| crystal | system | method | remark | result |
|---|---|---|---|---|
| C on O's site with added H near the interface of amorphous SiO2 on amorphous InGaZnO4 (model 2) | 1.7 Å into the amorphous SiO2 from interface 1 | r²SCAN | one site in one model; includes a wider rearrangement of the stack; an unsure charge correction; the passivant doesn't stay bonded at the defect; a nearby site is lower; a lower state of another sort isn't counted; not checked against measurements | energy released on binding a free H atom, with the Fermi level at the valence-band maximum of amorphous InGaZnO₄ 3.32 eV |
| Ge on Si's site with added H near the interface of nitrided SiO2 on the polar faces of 4H-SiC | interface 1 of nitrided SiO₂ on Si-face 4H-SiC (0001), 3.2 Å into the 4H-SiC | r²SCAN | one site in one model; not checked against measurements | hydrogen binding energy (positive when bound, relative to the free atom) for a charge-conserving reaction at q = 0 0.10 eV; binding energy relative to an isolated H atom (positive if bound) with the Fermi level at the 4H-SiC valence band maximum 1.83 eV; Eb vs. free H atom (EF = Ev + Eg/2 in 4H-SiC, > 0 if bound) 0.53 eV; binding energy relative to an isolated H atom with the Fermi level at the conduction band minimum of 4H-SiC (positive = bound) 1.13 eV |